Computed values

Rh on a lattice site (Rh<sub>Ge</sub>) in germanium (chemical potentials referenced to the elemental phases) was studied in HSE06 (remark: an unsure finite-size correction; a hybrid suits this metal reservoir poorly; not checked against measurements), where its formation energy with the Fermi level at midgap equals 0.53 eV, its favored charge state for the Fermi level at the gap center equals -1 e, its E<sub>form</sub> at the VBM (q = +1) equals 0.44 eV, its E<sub>form</sub> at the VBM (q = 0) equals 0.53 eV and its E<sub>form</sub> at the VBM (q = -1) equals 0.91 eV.

Within rev-vdW-DF2 with HSE06 band edges, interstitial Ti (Ti<sub>i</sub>) in disilicon dinitride oxide (space group Cmc2<sub>1</sub>) (chemical potentials referenced to the elemental phases) (remark: a lower state may be missing; an unsure finite-size correction; not checked against measurements) is found to have a formation energy with the Fermi level at midgap of 2.77 eV and a favored charge state for the Fermi level at the gap center of 2 e.

Within HSE06, B on Si's site in Si2CN4 (space group Aea2) (with the pure elements as reservoirs) (remark: not checked against measurements) is found to have a formation energy with the Fermi level at midgap of 1.37 eV, a favored charge state for the Fermi level at the gap center of -1 e, an E<sub>form</sub> at the VBM (q = 0) of 3.00 eV and an E<sub>form</sub> at the VBM (q = -1) of 4.28 eV.

Within r²SCAN+rVV10 with HSE06 band edges, interstitial C in zinc-blende InAs (space group F-43m) (with the pure elements as reservoirs) (remark: a lower state may be missing; not checked against measurements) is found to have a formation energy with the Fermi level at midgap of 4.70 eV and a favored charge state for the Fermi level at the gap center of 1 e.

Within HSE06, Al replacing Mg (Al<sub>Mg</sub>) in tetragonal magnesium fluoride (chemical potentials referenced to the elemental phases) (remark: a lower state may be missing; not checked against measurements) is found to have a formation energy with the Fermi level at midgap of -0.42 eV, a favored charge state for the Fermi level at the gap center of 1 e and an E<sub>form</sub> at the VBM (q = +1) of -5.16 eV.

Vanadium replacing La in hexagonal lanthanum oxide (space group P-3m1) (chemical potentials referenced to the elemental phases) was studied in HSE06 (remark: a hybrid suits this metal reservoir poorly; not checked against measurements), where its formation energy with the Fermi level at midgap equals 2.35 eV, its favored charge state for the Fermi level at the gap center equals 1 e, its E<sub>form</sub> at the VBM (q = +2) equals -2.75 eV, its E<sub>form</sub> at the VBM (q = +1) equals -0.29 eV, its E<sub>form</sub> at the VBM (q = 0) equals 2.74 eV and its E<sub>form</sub> at the VBM (q = -1) equals 7.02 eV.

Within r²SCAN with HSE06 band edges, interstitial C (C<sub>i</sub>) in yttrium aluminum garnet (YAG) (chemical potentials referenced to the elemental phases) (remark: a lower state may be missing; not checked against measurements) is found to have a formation energy with the Fermi level at midgap of 6.14 eV and a favored charge state for the Fermi level at the gap center of 2 e.

Within r²SCAN with HSE06 band edges, Ge replacing Ta (Ge<sub>Ta</sub>) in ferroelectric lithium tantalate (chemical potentials referenced to the elemental phases) (remark: not checked against measurements) is found to have a formation energy with the Fermi level at midgap of 5.83 eV and a favored charge state for the Fermi level at the gap center of -1 e.

Rh replacing Si (Rh<sub>Si</sub>) in ordered Ge<sub>0.25</sub>Si<sub>0.75</sub> (space group P-4m2) (ordered alloy, Wyckoff position 1c with 4 Si neighbors at an average distance of 2.36 Å, chemical potentials of the pure elements) was studied in HSE06 (remark: a hybrid suits this metal reservoir poorly; not checked against measurements), where its formation energy with the Fermi level at midgap equals 0.38 eV, its favored charge state for the Fermi level at the gap center equals 0.00 e, its E<sub>form</sub> at the VBM (q = +1) equals -0.05 eV, its E<sub>form</sub> at the VBM (q = 0) equals 0.38 eV and its E<sub>form</sub> at the VBM (q = -1) equals 1.05 eV.

Within r²SCAN+rVV10 with HSE06 band edges, W replacing Al (W<sub>Al</sub>) in ordered In<sub>0.75</sub>Al<sub>0.25</sub>As (space group P-43m) (chemically ordered alloy, elemental reservoirs (Δμ<sub>i</sub> = 0 for all species)) (remark: not checked against measurements) is found to have a formation energy with the Fermi level at midgap of 3.29 eV and a favored charge state for the Fermi level at the gap center of 1 e.

B replacing N (B<sub>N</sub>) in α-silicon nitride (substitutional 2a site bonded to 3 Si, mean bond length at the site 1.73 Å, atoms exchanged with the pure elemental phases) was studied in HSE06 (remark: not checked against measurements), where its formation energy with the Fermi level at midgap equals 3.83 eV, its favored charge state for the Fermi level at the gap center equals 0.00 e, its E<sub>form</sub> at the VBM (q = +1) equals 3.30 eV, its E<sub>form</sub> at the VBM (q = 0) equals 3.83 eV, its E<sub>form</sub> at the VBM (q = -1) equals 7.85 eV and its E<sub>form</sub> at the VBM (q = -2) equals 12.69 eV.

Bi replacing Zr (Bi<sub>Zr</sub>) in zirconia (space group P4<sub>2</sub>/nmc) (chemical potentials referenced to the elemental phases) was studied in r²SCAN with HSE06 band edges (remark: not checked against measurements), where its formation energy with the Fermi level at midgap equals 8.07 eV and its favored charge state for the Fermi level at the gap center equals -1 e.

Within HSE06, Y replacing B (Y<sub>B</sub>) in Al<sub>7</sub>BN<sub>8</sub> (space group Cm) (chemically ordered alloy, elemental reservoirs (Δμ<sub>i</sub> = 0 for all species)) (remark: a hybrid suits this metal reservoir poorly; not checked against measurements) is found to have a formation energy with the Fermi level at midgap of -2.26 eV, a favored charge state for the Fermi level at the gap center of 0.00 e and an E<sub>form</sub> at the VBM (q = 0) of -2.26 eV.

Within r²SCAN+rVV10 with HSE06 band edges, interstitial Ni in ZnTe (space group F-43m) (with the pure elements as reservoirs) (remark: a lower state may be missing; not checked against measurements) is found to have a formation energy with the Fermi level at midgap of 1.77 eV and a favored charge state for the Fermi level at the gap center of 0.00 e.

Within r²SCAN with HSE06 band edges, Ge on Te's site in alpha-TeO2 (space group P41212) (with the pure elements as reservoirs) (remark: not checked against measurements) is found to have a formation energy with the Fermi level at midgap of -0.66 eV and a favored charge state for the Fermi level at the gap center of 0.00 e.

As replacing Hf (As<sub>Hf</sub>) in ordered Hf<sub>0.5</sub>Zr<sub>0.5</sub>O<sub>2</sub> (space group P2<sub>1</sub>) (chemically ordered alloy, elemental reservoirs (Δμ<sub>i</sub> = 0 for all species)) was studied in HSE06 (remark: a hybrid suits this metal reservoir poorly; not checked against measurements), where its formation energy with the Fermi level at midgap equals 8.27 eV, its favored charge state for the Fermi level at the gap center equals -1 e, its E<sub>form</sub> at the VBM (q = +1) equals 6.03 eV and its E<sub>form</sub> at the VBM (q = -1) equals 11.14 eV.

P replacing S (P<sub>S</sub>) in 3R-molybdenum disulfide (substitutional 3a site bonded to 3 Mo, mean bond length at the site 2.40 Å, atoms exchanged with the pure elemental phases) was studied in rev-vdW-DF2 with HSE06 band edges (remark: not checked against measurements), where its formation energy with the Fermi level at midgap equals 1.15 eV and its favored charge state for the Fermi level at the gap center equals -1 e.

Within rev-vdW-DF2 with HSE06 band edges, F on O's site in α-Ga2O3 (space group R-3c) (with the pure elements as reservoirs) (remark: not checked against measurements) is found to have a formation energy with the Fermi level at midgap of -1.17 eV and a favored charge state for the Fermi level at the gap center of 1 e.

Ta on Zn's site in wurtzite ZnO (space group P63mc) (with the pure elements as reservoirs) was studied in HSE06 (remark: a hybrid suits this metal reservoir poorly; not checked against measurements), where its formation energy with the Fermi level at midgap equals -3.74 eV, its favored charge state for the Fermi level at the gap center equals 3 e and its E<sub>form</sub> at the VBM (q = +3) equals -7.56 eV.

Within HSE06, Fe replacing Ge (Fe<sub>Ge</sub>) in rhombohedral germanium telluride (chemical potentials referenced to the elemental phases) (remark: a hybrid suits this metal reservoir poorly; not checked against measurements) is found to have a formation energy with the Fermi level at midgap of -0.24 eV, a favored charge state for the Fermi level at the gap center of 0.00 e, an E<sub>form</sub> at the VBM (q = 0) of -0.24 eV and an E<sub>form</sub> at the VBM (q = -1) of 0.42 eV.

Al replacing Si (Al<sub>Si</sub>) in zirconium silicate (space group I4<sub>1</sub>/amd) (chemical potentials referenced to the elemental phases) was studied in HSE06 (remark: not checked against measurements), where its formation energy with the Fermi level at midgap equals 0.69 eV, its favored charge state for the Fermi level at the gap center equals -1 e, its E<sub>form</sub> at the VBM (q = 0) equals 3.30 eV and its E<sub>form</sub> at the VBM (q = -1) equals 3.92 eV.

Within rev-vdW-DF2 with HSE06 band edges, interstitial Al (Al<sub>i</sub>) in B-tantalum pentoxide (chemical potentials referenced to the elemental phases) (remark: a lower state may be missing; not checked against measurements) is found to have a formation energy with the Fermi level at midgap of -5.25 eV and a favored charge state for the Fermi level at the gap center of 3 e.

Within rev-vdW-DF2 with HSE06 band edges, a substitutional Er impurity at the In site in rhombohedral ZnInGaO4 (indium gallium zinc oxide) (space group R3m) (with the pure elements as reservoirs) (remark: the guest's 4f shell is frozen; not checked against measurements) is found to have a formation energy with the Fermi level at midgap of -4.53 eV and a favored charge state for the Fermi level at the gap center of 0.00 e.

Within rev-vdW-DF2 with HSE06 band edges, As on B's site in h-BN (space group P63/mmc) (with the pure elements as reservoirs) (remark: not converged with the cell's size; not checked against measurements) is found to have a formation energy with the Fermi level at midgap of 5.12 eV and a favored charge state for the Fermi level at the gap center of 0.00 e.